Simulation summary

Formula & Symmetry & Case & Theory & Remark & E$_{terrace}$ − E$_{step}$ (total energies at the most stable site of each kind, positive if the step is preferred) [eV] & Shift in step-edge energy per unit length for terrace-to-step transfer of chlorine [meV/Å] & log10 enrichment factor of the preferred step site over the preferred terrace site from dilute-limit Boltzmann statistics at 25 °C & log10 enrichment factor of the preferred step site over the preferred terrace site from dilute-limit Boltzmann statistics at 200 °C & log10 enrichment factor of the preferred step site over the preferred terrace site from dilute-limit Boltzmann statistics at 400 °C \\
\hline
aluminum & Fm$\bar{3}$m & atomic chlorine adsorbed on the (111) surface, unreconstructed, with the B step (close-packed, with a triangular microfacet), on the vicinal (332) surface with terraces 13.1 Å wide, one Cl per 8.5 Å of step & DFT-PBEsol & the same calculation in r2SCAN+rVV10 missed its lab check & 0.36 & -43 & 6.2 & 3.9 & 2.7 \\